First-principles data

crystal; space group; system; lab value; functional; work function φ [eV]
Ca3YV4O12; Pm; (010) surface, ending in Ca2O2 over 2 O; -; r²SCAN; 2.26
V2GaC MAX phase(10-11) surface; -; C-terminated, with Ga beneath; -; r²SCAN; 4.73
Tb5Sb3(10-11) surface; P63/mcm, No. 193; terminated by 2 Tb, with Sb beneath; -; r2SCAN+rVV10; 3.01
HgIn4Te2Se(10-1) surface; P2/m, No. 10; In-terminated, with TeSe beneath; -; r2SCAN+rVV10; 4.55
half-Heusler ScPdSb(111) surface; F-43m, No. 216; Sc-terminated, with Pd beneath; -; r²SCAN; 3.42
TbPt4In(110) surface; F-43m, No. 216; TbPt2In-terminated, with 2 Pt beneath; -; r²SCAN; 3.81
Co7Ni(110) surface; Fm-3m, No. 225; Co3Ni-terminated, with 4 Co beneath; -; r²SCAN; 4.43
Ba7SrPd3; Cm; (110) surface, ending in 2 Ba over 2 Ba and 2 Pd; -; r2SCAN+rVV10; 2.44
Bi6VO12; R-3; (01-12) surface, ending in Bi over O; -; r²SCAN; 4.92
RhPtIn4; P4/mmm; (001) surface, ending in half a plane of Pt over 2 In; -; r²SCAN; 4.33
hcp Ho(10-10) surface; P63/mmc, No. 194; Ho-terminated, with Ho beneath; Ho (P63/mmc): work function 3.2 eV; r²SCAN; 3.34
Ca9Ge3N2(10-10) surface; P-3m1, No. 164; terminated by a half-occupied layer of CaGe, with 2 Ca beneath; -; r²SCAN; 3.12
Ba2Bi3(011) surface; Immm, No. 71; terminated by a half-occupied layer of Bi, with Ba beneath; -; r2SCAN+rVV10; 3.44
Fe6GaGe(100) surface; P4/mmm, No. 123; terminated by 4 Fe, with Fe2GaGe beneath; -; r²SCAN; 4.67
Magnéli phase W10O29(100) surface; -; O-terminated, with O and O beneath; -; r²SCAN; 7.02
MgCu2-type HfMo2(311) surface; -; Hf-terminated, with 3 Mo beneath; -; r²SCAN; 3.96
MgNi2O3(O2); Cmcm; (021) surface, ending in half a plane of Ni over half a plane of Mg, half a plane of O, half a plane of O, half a plane of O, half a plane of O, half a plane of Mg, half a plane of Ni and O; -; r²SCAN; 4.98
Y4IrIn(100) surface; F-43m, No. 216; terminated by 2 In, with Y beneath; -; r²SCAN; 3.69
Zr6CO(10-10) surface; P-31c, No. 163; Zr4O2-terminated, with Zr4C beneath; -; r²SCAN; 2.99
YNiSi(100) surface; Pnma, No. 62; Y-terminated, with NiSi beneath; -; r²SCAN; 2.37
Cu2InSeS2(010) surface; Cc, No. 9; InSe-terminated, with CuS beneath; -; r²SCAN; 5.18
L12 Cu3Ag; Pm-3m; (111) surface, ending in Cu3Ag over Cu3Ag; -; r²SCAN; 4.67
Cs; Fm-3m; (100) surface, ending in half a plane of Cs over Cs; Cs (A2 (bcc), Im-3m): work function 1.87 eV (thermionic); r²SCAN; 1.91
filled beta-Mn-type Mo3Pd2N(111) surface; -; terminated by 3 Pd, with 3 Mo beneath; -; r²SCAN; 4.25
NbRhIr2(001) surface; P4/mmm, No. 123; NbRh-terminated, with 2 Ir beneath; -; r²SCAN; 4.65
V3SiC; Pnma; (100) surface, ending in V (out of VC) over V, C (out of VC) and Si; -; r²SCAN; 4.07
δ-WN; P-6m2; (10-10) surface, ending in W over N; WN (phase not stated): work function 5 eV (capacitor top electrode material); r²SCAN; 4.93
Zr4Ir2N(111) surface; Fd-3m, No. 227; Zr3N-terminated, with Ir beneath; -; r²SCAN; 2.82
ScV2Al20(111) surface; Fd-3m, No. 227; terminated by 3 Al, with 3 Al and 6 Al beneath; -; r²SCAN; 4.47
Ti5In2Sn(001) surface; I4/mmm, No. 139; terminated by 2 Ti, with TiSn beneath; -; r²SCAN; 4.01
La3Ni4Al2(100) surface; C2/m, No. 12; Ni-terminated, with La beneath; -; r²SCAN; 2.92
Y5Ge3C(10-12) surface; P63/mcm, No. 193; C-terminated, with Ge beneath; -; r²SCAN; 2.94